According to RPBE on rescaled r2SCAN geometries, the Mn-H pair (Mn on Mo's site and interstitial H) in Mo (space group Im-3m) (108-site supercell, 2.80 Å apart, sharing 2 host neighbours, H beside 4 Mo) (remark: not checked against measurements; the functionals find different magnetic states) has a binding energy (positive if they attract) of 0.082 eV.